DFT results

Task: estimate the CCSD(T)//ωB97X-D3(BJ) result for the gas-phase ion-pair formation e⁻ + Ta(NEt)H3 → Ta(NEt)H2⁺ + H⁻ + e⁻ (remark: not checked against measurements).
Answer: thermochemical threshold energy at 0 K 9.68 eV

Q: What does CCSD(T)//ωB97X-D3(BJ) give for gaseous SiMe2 (name: dimethylsilicon)?
A: The adiabatic electron affinity is 0.45 eV.

Q: What does r2SCAN+rVV10 give for the etch step (*O)2ZrF2 + HF(g) + H2O(g) → (*O)ZrF3···*OH + H2O(g) (HF adding across the Zr-O back bond, with H2O as the proton's relay; once the site has reacted with 1 HF; Zr in place of the reacting Si atom; the site also has a dative bond to *OH) on α-cristobalite SiO2(101) with 4.9 single silanols per nm² (1.63 nm² cell)?
A: The Zr-F distance at the transition state (a bond that the reaction forms) is 2.02 Å, the O-H distance at the transition state (a bond that the reaction forms, shorter of two) is 0.99 Å, the O-H distance at the transition state (a bond that the reaction forms, longer of two) is 1.36 Å, the F-H distance at the transition state (a bond that the reaction breaks) is 1.68 Å and the O-H distance at the transition state (a bond that the reaction breaks) is 1.11 Å.

Q: What does r2SCAN+rVV10 give for a shorted capacitor of monoclinic (P21/c) ZrO2 (001) between Si-ended CoSi2(001) electrodes (8 cation planes thick, clamped to the polar phase's lattice, twofold axis a along the polar phase's long axis, fluorite-type CoSi2 strained to fit the film, abrupt single-domain model, at the wider of its two interfaces) (remark: not checked against measurements; the film reconstructed here)?
A: The areal density of contacts from the film's O to the electrode's Si is 7.5 per nm², the shortest length of contacts from the film's O to the electrode's Si is 1.71 Å, the mean length of contacts from the film's O to the electrode's Si is 1.72 Å, the areal density of contacts from the film's Zr to the electrode's Si is 26.3 per nm², the shortest length of contacts from the film's Zr to the electrode's Si is 2.96 Å and the mean length of contacts from the film's Zr to the electrode's Si is 3.15 Å.

Q: What does LDA give for anatase TiO2 with 3 Ga_Ti + 1 Ga_i per 12 f.u. (space group P1, fully optimized lattice, most stable atomic arrangement found, axes referred to ideal anatase with a ≤ b) (remark: not checked against measurements; includes local shifts around the defects)?
A: The mean polar displacement of Ti along a is 0.005 Å, the mean polar displacement of Ti along b is 0.017 Å, the mean polar displacement of Ti along c is 0.016 Å and the ionic polarization from formal charges is 9.2 μC/cm².

Q: What does RPBE-D3//r2SCAN+rVV10 give for HF(ads) on bare β-phase Si3N4(10-10) (coverage 0.76 per nm², reacted: split into F (on Si) and H (on N), 1 F-H bond opened) (remark: not checked against measurements; other products may be lower)?
A: The reactive adsorption energy from the gas (negative if exothermic) is -4.27 eV.

Task: estimate the ωB97M-V//PBE0-D3(BJ) result for the gas-phase reaction ScH3 → ScH2 + H (remark: not checked against measurements).
Answer: bond dissociation enthalpy at 298 K 293.5 kJ/mol, Gibbs energy of reaction at 298 K and 1 bar 261 kJ/mol, Gibbs energy of reaction at 500 K and 1 bar 238 kJ/mol and Gibbs energy of reaction at 700 K and 1 bar 215 kJ/mol

Task: estimate the LAK on r2SCAN geometries result for an O atom (neighbours Zn at 1.97 Å (which has 4 O), In at 2.17 Å (6 O), Zn at 2.22 Å (5 O), In at 2.26 Å (6 O); 2.48 Å from the defect) with the most spin in its sphere at interstitial H (charge 0; as H on metal; nearest metals Zn at 1.7 Å, Zn at 1.8 Å, Ga at 2.9 Å, Zn at 3.4 Å and Zn at 3.5 Å) in a-InGaZnO4 (cooling rate 3 K/ps) (remark: a learned potential made the glass; this form is never the stable one in HSE06).
Answer: isotropic ¹⁷O hyperfine coupling -43.0 MHz, principal ¹⁷O hyperfine value (smallest in size) -10.0 MHz, principal ¹⁷O hyperfine value (middle in size) -10.0 MHz and principal ¹⁷O hyperfine value (largest in size) -110 MHz